- rutile IrO2, (210) facet: DFT-r2SCAN surface energy 2.12 J m⁻²
- Nb3C2N (P6_3/mmc, No. 194), (10-12) facet: DFT-r2SCAN surface energy 2.16 J m⁻²
- WC-type CrC, (11-21) facet, NM calculation: DFT-r2SCAN surface energy 3.35 J m⁻²
- TlCs2Sb3As4 (P2_12_12_1, No. 19), (010) facet: r²SCAN+rVV10 (remark: perhaps lowered by a distortion) surface energy 0.21 J m⁻²
- scheelite SrWO4 (I41/a), (114) surface: DFT-r2SCAN surface energy 0.66 J m⁻²
- C2H6B2F2 (P-1, No. 2), (01-1) facet: r²SCAN+D4 surface energy 0.09 J m⁻²
- Nb2Ti (P2_1/m, No. 11), (201) facet: r²SCAN+rVV10 surface energy 2.72 J m⁻²
- SnIn2CdAs4 (I-4, No. 82), (100) facet: r²SCAN+rVV10 surface energy 0.77 J m⁻²
- Ta4HfAs5 (I4_1, No. 80), (101) facet: r²SCAN+rVV10 surface energy 2.15 J m⁻²
- (C2H6)(CH4)(HCl)2(PCl2F) (P-1), (301) surface: r²SCAN+rVV10 surface energy 0.08 J m⁻²
- Ag3In8Ga (C2), (20-1) surface: DFT-r2SCAN surface energy 0.59 J m⁻²
- NbMgSc3P5 (P6_3mc, No. 186), (0001) facet: DFT-r2SCAN surface energy 1.18 J m⁻²
- MoLiOBrF4 (P1, No. 1), (1-12) facet: r²SCAN+rVV10 surface energy 0.25 J m⁻²
- Bi2GaAsTe6 (P3m1), (0001) surface: r²SCAN+rVV10 surface energy 0.16 J m⁻²
- Cu2Hg3Ga2S2Cl6 (P-1), (-112) surface: DFT-r2SCAN surface energy 0.09 J m⁻²
- RuAsSe (P-1, No. 2), (100) facet: r²SCAN+rVV10 surface energy 1.21 J m⁻²
- BeMnB3 (Pmn2_1, No. 31), (110) facet, NM calculation: DFT-r2SCAN surface energy 2.48 J m⁻²
- NbRuB2 (Pmc21), (102) surface: DFT-PBEsol surface energy 2.40 J m⁻²
- RuNiLaP2 (I-4m2, No. 119), (116) facet: DFT-r2SCAN surface energy 1.19 J m⁻²
- ZnNiMnF6 (P42nm), (210) surface: r²SCAN+U surface energy 0.74 J m⁻²
- Rh3Li2Si5 (Ibam, No. 72), (211) facet: DFT-r2SCAN surface energy 1.26 J m⁻²
- BeH2 (P4_2/mnm, No. 136), (201) facet: DFT-r2SCAN surface energy 0.05 J m⁻²
- AuCu8Ag3O6 (C2/m, No. 12), (20-3) facet: r²SCAN+U surface energy 0.54 J m⁻²
- MnSe (P63/mmc), (11-24) surface: DFT-r2SCAN (remark: perhaps lowered by a distortion) surface energy 0.68 J m⁻²